Computed values

Calculations on the (100) surface plane of orthorhombic CoPd (Pmmn, no. 59) (film thickness 5.3 Å) with DFT (PBEsol) yield a calculated bandgap energy of 0.00 eV. In the lab, bulk Pd0.5Co0.5 (alloy) shows a band gap of 0 eV (metallic, no gap).
Calculations on orthorhombic Sc₂InN₃ (Immm, no. 71) with r2SCAN meta-GGA yield an effective mass of electrons of 0.44 mₑ.